Simulation summary

| crystal | space group | theory | result |
|---|---|---|---|
| YCdSi | P-62m | DFT-HSE06 | average volume per atom 21.5 Å³ per atom |
| Y2ScInN4 | Pmmm | DFT-HSE06 | cell parameter a 3.362 Å; b 4.720 Å; lattice parameter c 6.703 Å; mass per unit volume 6.144 g/cc; mean nearest-neighbor separation 2.342 Å |
| In$_{2}$NZr$_{6}$ | Fm$\bar{3}$m, No. 225 | DFT-HSE06 | lowest ω$_{opt}$(Γ) (< 0 if imaginary) 44.11 cm⁻¹ |
| CaCu$_{2}$S$_{2}$ | P$\bar{3}$m1, No. 164 | PET-OMAD-S (machine-learned potential) | average volume per atom 16.5 Å³ per atom |